DFT results

Crystal & Case & Theory & Remark & Change in transition-state energy from the clean surface, with both energies relative to the gas [eV] \\
\hline
reaction HI* → H* + I* on Ru(0001) precovered with 2.9 tmm per nm² & 1.02 nm² cell, tmm: trimethylenemethane & r2SCAN+rVV10//rev-vdW-DF2 & the same calculation in rev-vdW-DF2 missed its lab check on clean surfaces' barriers; the clean surface's value is doubtful; it binds differently on the clean surface & 0.75 \\
NH3* → NH2* + H* on Ir(111) with 2.5 Me-amd per nm² & 1.61 nm² cell, Me-amd: N,N'-dimethylacetamidinate & optB88-vdW//rev-vdW-DF2 & the same calculation in rev-vdW-DF2 missed its lab check on clean surfaces' barriers; the clean surface's cell may differ in width & 0.21 \\